TiN/o-Hf0.5Zr0.5O2/TiN stack in short circuit ((001)-oriented Pca2_1 film, Ti-terminated (111) electrodes), 8 cation planes thick, ordered alloy, rock-salt TiN strained to fit the film, abrupt single-domain model, polarization counted from cubic fluorite, polarized from bottom to top, with one O vacancy between cation planes 3 and 4 from the bottom, on a site that is fourfold in the bulk, one per 79 Å², neutral cell by LDA on r2SCAN+rVV10 geometries (remark: not checked against measurements; the film became distorted at an interface) => vacancy creation energy referred to O2 at 0 K, with no correction 6.60 eV
ferroelectric Pca2_1 Hf0.5Zr0.5O2(001) film sandwiched between Rh(110) electrodes under short-circuit conditions, 8 cation planes thick, ordered alloy, fcc Rh strained to fit the film, abrupt single-domain model, polarization counted from cubic fluorite, polarized from bottom to top, with one O vacancy in the outermost layer at the bottom interface, one per 79 Å², neutral cell by LDA on r2SCAN+rVV10 geometries (remark: not checked against measurements) => vacancy creation energy referred to O2 at 0 K, with no correction 3.60 eV